Simulation summary

HgTe (P3221), +2% biaxial strain in the (0001) plane by PBE+D3(BJ)-ATM+SOC => min. optical phonon freq. at Γ (imag. as negative) 23.02 1/cm
δ-MoN (P63mc), +1.2% biaxial strain in the (0001) plane by PBE => DOS within ~0.4 eV of EF 0.398 states/eV per atom, strain energy Es 5.005 meV atom⁻¹, mean biaxial stress (tension positive) 6.716 GPa
ordered Hf0.5Ti0.5S2 (I-4m2), (100) plane strained biaxially by +1.5%, remaining dimensions unchanged by r2SCAN => average nearest-neighbour interatomic distance 2.440 angstrom, minimum first-shell distance around S 2.389 angstrom, first-shell S bond distance (max.) 2.524 angstrom
nickel diantimonide (Pnnm), (010) plane strained biaxially by -0.8% by r2SCAN (remark: without LO-TO splitting) => ω_max(Γ) 243 1/cm